| formula | symmetry | system | functional | result |
|---|---|---|---|---|
| AuPdSrAs2 | - | film with its surfaces parallel to the (100) planes, thickness: approx. 9 Å, indexing: ordered cell, substitution: Cd for outermost Au | PBEsol | average nearest-neighbor distance 2.658 Å; thickness between the outermost atoms 7.163 Å; nearest-neighbor distance between a substituted site and the rest of the film 2.649 Å |
| (001) In6Ti5Hf surface | Immm | slab thickness = 12.6 Å | r2SCAN | average nearest-neighbor distance 2.945 Å; geometric slab thickness excluding atomic radii 10.95 Å; shortest interatomic contact 2.879 Å |
| (110) B2 GaRh surface | - | slab thickness = 10.6 Å | r2SCAN | average nearest-neighbor distance 2.549 Å; geometric slab thickness excluding atomic radii 8.803 Å; shortest interatomic contact 2.498 Å |
| (010) TiNiLa2O6 surface | P2_1/c | slab thickness = 5.5 Å | HSE06 | average nearest-neighbor distance 1.981 Å; geometric slab thickness excluding atomic radii 4.783 Å; shortest interatomic contact 1.813 Å |
| (110) Cs2SeCl6 surface | Fm-3m | slab thickness = 14.5 Å | HSE06 | average nearest-neighbor distance 2.669 Å; geometric slab thickness excluding atomic radii 14.49 Å; shortest interatomic contact 2.336 Å |
| (001) PtTa surface | Pmma | slab thickness = 9.9 Å | r2SCAN | average nearest-neighbor distance 2.749 Å; geometric slab thickness excluding atomic radii 7.902 Å; shortest interatomic contact 2.725 Å |
| In4TeSe2S | - | sheet | r2SCAN | average nearest-neighbor distance 2.633 Å; thickness between the outermost atoms 5.853 Å; unit-cell parameter a 8.130 Å; length of lattice vector b 8.130 Å; average distance between Se and its 3 nearest neighbours 2.653 Å; average distance between Te and its 3 nearest neighbours 2.824 Å |
| (100) Ni4CaSb2 surface | P4_2/mnm | slab thickness = 7.5 Å | r2SCAN | average nearest-neighbor distance 2.482 Å; geometric slab thickness excluding atomic radii 7.801 Å; shortest interatomic contact 2.335 Å |
| ZnSe | Pmmn | (100) surface, 8.0 Å film | HSE06 | average nearest-neighbor distance 2.419 Å; geometric slab thickness excluding atomic radii 6.410 Å; shortest interatomic contact 2.394 Å |
| (100) BiAgSTe surface | P4/nmm | slab thickness = 9.4 Å | r2SCAN | average nearest-neighbor distance 2.655 Å; geometric slab thickness excluding atomic radii 8.233 Å; shortest interatomic contact 2.523 Å |
| (100) orthorhombic SnZnN2 surface | Pna2_1 | slab thickness = 8.8 Å | r2SCAN | average nearest-neighbor distance 1.979 Å; geometric slab thickness excluding atomic radii 6.841 Å; shortest interatomic contact 1.892 Å |
| RbSr2TaO5 | Immm | (010) surface, 9.4 Å film | HSE06 | average nearest-neighbor distance 2.177 Å; geometric slab thickness excluding atomic radii 8.602 Å; shortest interatomic contact 1.906 Å |
| CoTeS | P3m1 | sheet, 4 layers | r2SCAN+rVV10 | average nearest-neighbor distance 2.340 Å; thickness between the outermost atoms 19.06 Å; mean spacing of neighbouring layers 5.481 Å |
| La2Mg6Ge3 | - | film with its surfaces parallel to the (10-10) planes, thickness: approx. 7 Å, indexing: ordered cell, substitution: Si for outermost Ge | PBEsol | average nearest-neighbor distance 2.762 Å; thickness between the outermost atoms 5.288 Å; nearest-neighbor distance between a substituted site and the rest of the film 2.579 Å |
| (11-20) GaZn2Au2Sc surface | P-3m1 | slab thickness = 6.7 Å | r2SCAN | average nearest-neighbor distance 2.698 Å; geometric slab thickness excluding atomic radii 4.945 Å; shortest interatomic contact 2.569 Å |
| (110) B1 NpTe surface | - | slab thickness = 8.6 Å | PBEsol | average nearest-neighbor distance 3.031 Å; geometric slab thickness excluding atomic radii 7.028 Å; shortest interatomic contact 2.981 Å |
| (110) SnPd5 surface | Cmme | slab thickness = 6.8 Å | r2SCAN | average nearest-neighbor distance 2.755 Å; geometric slab thickness excluding atomic radii 4.544 Å; shortest interatomic contact 2.730 Å |
| Co3V | - | film with its surfaces parallel to the (0001) planes, thickness of about 14 Å, with substitution of the outermost Co by Ru | PBEsol | average nearest-neighbor distance 2.412 Å; thickness between the outermost atoms 12.25 Å; nearest-neighbor distance between a substituted site and the rest of the film 2.471 Å |
| (100) CoNb5 surface | Cmmm | slab thickness = 9.1 Å | r2SCAN | average nearest-neighbor distance 2.681 Å; geometric slab thickness excluding atomic radii 6.968 Å; shortest interatomic contact 2.558 Å |
| Pd2Pt4Mg2B | - | film with its surfaces parallel to the (101) planes, film thickness ~9 Å, {111}-oriented with respect to the parent cubic axes, Hg in place of the outermost Mg | PBEsol | average nearest-neighbor distance 2.233 Å; thickness between the outermost atoms 7.540 Å; nearest-neighbor distance between a substituted site and the rest of the film 2.826 Å |
| (11-20) Ni2LaMgP2 surface | P-3m1 | slab thickness = 4.0 Å | r2SCAN | average nearest-neighbor distance 2.387 Å; geometric slab thickness excluding atomic radii 2.998 Å; shortest interatomic contact 2.228 Å |
| (11-20) Sn2Pd4MgSr surface | R-3m | slab thickness = 11.3 Å | r2SCAN | average nearest-neighbor distance 2.703 Å; geometric slab thickness excluding atomic radii 9.212 Å; shortest interatomic contact 2.533 Å |
| (010) Sn3HgSbP surface | P2_1/m | slab thickness = 7.9 Å | PBEsol | average nearest-neighbor distance 2.724 Å; geometric slab thickness excluding atomic radii 6.492 Å; shortest interatomic contact 2.569 Å |
| (110) antifluorite Li2S surface | Fm-3m | slab thickness = 16.0 Å | PBEsol | average nearest-neighbor distance 2.418 Å; geometric slab thickness excluding atomic radii 13.93 Å; shortest interatomic contact 2.371 Å |